Computed values

RbBiTi2O6 (Pm) by DFT (LDA) → volume 12.1 Å³ per atom